Within DFT-r2SCAN, tetragonal Cu2Ga2SeS3 (space group I4/mmm) (remark: doubtful: the cell and its end members may not have kept one structure) is found to have an energy of mixing from CuGaSe2 and CuGaS2 in the P4/mmm structure of 21.12 meV/atom.